Computed values

* Rh₂TaHf₃(110) surface in P4/mmm, slab thickness = 4.6 Å: optB88-vdW (remark: doubtful: it includes the strain energy of another functional's geometry) surface energy σ 1.99 J/m2
* Cu₃Au₂Pt₂(010) surface in P1̄, slab thickness = 10.7 Å: vdW-DF3-opt1 (remark: doubtful: it includes the strain energy of another functional's geometry) surface energy σ 1.62 J/m2
* AlCo₃Mn₂(010) surface in Cmmm, slab thickness = 17.8 Å: DFT-r2SCAN surface energy σ 2.73 J/m2
* Y2ZrP3 in I4/mmm, (100) surface, 7.7 Å film: DFT-r2SCAN surface energy σ 1.53 J/m2
* CuPt₂Mo(110) surface in P4/mmm, slab thickness = 3.9 Å: SOGGA (remark: doubtful: it includes the strain energy of another functional's geometry) surface energy σ 2.69 J/m2
* VK₂Cl₃F(010) surface in Immm, slab thickness = 9.8 Å: DFT-PBEsol (remark: not the ground state) surface energy σ 0.29 J/m2
* AlAuS₂(001) surface in C2/c, slab thickness = 14.6 Å: PET-MAD-S 1.6 (machine-learned potential) surface energy σ 0.37 J/m2
* ordered In₀.₅Al₀.₅Se(010) surface in P1̄, slab thickness = 15.1 Å: DFT-HSE06 (remark: doubtful: it includes the strain energy of another functional's geometry) surface energy σ 0.11 J/m2
* AlWO₄(010) surface in P2₁/c, slab thickness = 9.0 Å: DFT-HSE06 (remark: doubtful: it includes the strain energy of another functional's geometry) surface energy σ 0.92 J/m2
* Pb₆STe₅(101̄0) surface in P3̄m1, slab thickness = 7.8 Å: vdW-DF-cx (remark: doubtful: it includes the strain energy of another functional's geometry) surface energy σ 0.54 J/m2
* B₄PAs₂Sb(010) surface in Cm, slab thickness = 8.5 Å: PBEsol+D3(BJ) (remark: doubtful: it includes the strain energy of another functional's geometry) surface energy σ 1.95 J/m2
* PtCo(101̄0) surface in P3̄m1, slab thickness = 6.9 Å: DFT-r2SCAN (remark: doubtful: it includes the strain energy of another functional's geometry) surface energy σ 1.84 J/m2
* ordered In₀.₂Ga₀.₈As₀.₄Sb₀.₆(112̄0) surface in R3m, slab thickness = 8.5 Å: DFT-r2SCAN surface energy σ 0.54 J/m2
* Ti2NiZn5 in I4/mmm, (100) surface, 3.8 Å film: DFT-PBEsol surface energy σ 1.64 J/m2
* ScAsS in P4/nmm, (100) surface, 5.5 Å film: SCAN+rVV10 (remark: doubtful: it includes the strain energy of another functional's geometry) surface energy σ 1.41 J/m2
* ordered Nb₂W₂.₅Mo₀.₅(101) surface in P4/mmm, slab thickness = 12.5 Å: DFT-r2SCAN surface energy σ 3.59 J/m2
* PdPt₈(110) surface in I4/mmm, slab thickness = 5.9 Å: PET-MAD-S 1.6 (machine-learned potential) surface energy σ 1.91 J/m2
* PaO2 in Fm-3m, (110) surface, 3.8 Å film: DFT-r2SCAN surface energy σ 1.26 J/m2
* Al₂PdZr₂(100) surface in P4/mbm, slab thickness = 16.2 Å: DFT-r2SCAN surface energy σ 1.94 J/m2
* RuLaSbO₆(112̄0) surface in P312, slab thickness = 7.9 Å: DFT-r2SCAN surface energy σ 1.30 J/m2
* V₂Y₂O₇(110) surface in C2/m, slab thickness = 10.7 Å: r²SCAN+D3(BJ) (remark: doubtful: it includes the strain energy of another functional's geometry) surface energy σ 1.13 J/m2
* CoTi2Si2 in P4/mbm, (100) surface, 11.8 Å film: DFT-HSE06 (remark: doubtful: it includes the strain energy of another functional's geometry) surface energy σ 2.53 J/m2
* CrWB₂(100) surface in I4₁md, slab thickness = 7.5 Å: DFT-PBEsol surface energy σ 4.16 J/m2
* Rh₅Ta₄(100) surface in I4/mmm, slab thickness = 12.6 Å: DFT-PBEsol surface energy σ 2.96 J/m2